* SrIr6SiAs3 (P-6m2): r2SCAN D(EF) 0.39 per eV per atom
* Ni1 O6 Ru1 Sr2 (P4/mnc): r²SCAN+U D(EF) 0.46 per eV per atom
* Ga1 P1 Te2 Y4 (P2/m): r²SCAN+rVV10 D(EF) 0.23 per eV per atom
* Al1 B3 Co10 (Fm-3m): r2SCAN D(EF) 0.92 per eV per atom
* Ca2 Mg3 Ni2 (C2/m): r2SCAN D(EF) 0.57 per eV per atom
* Au5Ge2Sb2 (C2/m): r2SCAN D(EF) 0.39 per eV per atom
* Ba2 Cu1 O6 Rh1 (C2/m): r2SCAN D(EF) 0.33 per eV per atom
* Pt8InAl2 (C2/m): r2SCAN D(EF) 0.57 per eV per atom
* Fe4 Ti1 V3 (P4/mmm): r2SCAN D(EF) 0.73 per eV per atom
* Co2 Ge1 Y6 (Immm): r2SCAN D(EF) 0.68 per eV per atom
* As3 Ba1 Hf1 Zn1 (P2_1/m): r²SCAN+rVV10 D(EF) 0.38 per eV per atom
* TbCu2Si2 (I4/mmm): r2SCAN D(EF) 0.23 per eV per atom
* Ag1 S4 Zr2 (Fd-3m): r2SCAN D(EF) 0.51 per eV per atom
* Ni12 Si3 Zn1 (P4/mmm): r2SCAN D(EF) 0.57 per eV per atom
* ordered LaGa1.5Al2.5 (Ibam): r2SCAN D(EF) 0.52 per eV per atom
* HfZr5N3 (Cmmm): r2SCAN D(EF) 0.42 per eV per atom
* PtHg4 (Im-3m): r2SCAN D(EF) 0.21 per eV per atom
* Ge1 Mg2 Pt1 Sr1 (I4mm): r2SCAN D(EF) 0.38 per eV per atom
* Ba1 Ge2 Pd2 (P4/nmm): r2SCAN D(EF) 0.52 per eV per atom
* Au1 La1 Sb1 (P6_3/mmc): r²SCAN+rVV10 D(EF) 0.036 per eV per atom
* Al3 Fe8 Sc1 (P3m1): r2SCAN D(EF) 0.71 per eV per atom
* Ir2 Mg1 Mn1 (P4/mmm): r2SCAN D(EF) 0.60 per eV per atom
* In1 Mg2 Rh5 Si2 (P4/mbm): r2SCAN D(EF) 0.29 per eV per atom
* Co1 Ga4 Ge2 Y2 (I4/mmm): r2SCAN D(EF) 0.22 per eV per atom
* Ca1 Mn3 O12 V4 (C2/m): r²SCAN+U D(EF) 0.049 per eV per atom
* Cu4 Mg1 Zn8 (I4/mmm): r2SCAN D(EF) 0.16 per eV per atom
* In6 Ir1 Sr1 (Pmma): r2SCAN D(EF) 0.26 per eV per atom
* Ge3 N2 Y7 (Cmmm): r2SCAN D(EF) 0.47 per eV per atom
* Co1 Ni2 Pd6 (Fmmm): r2SCAN D(EF) 0.79 per eV per atom
* Pd7 Sb3 (C2/m): r2SCAN D(EF) 0.44 per eV per atom
* Sr3Ga3Ge2 (Cmcm): r2SCAN D(EF) 0.32 per eV per atom
* MnCu6Zn2 (C2/m): r2SCAN D(EF) 0.29 per eV per atom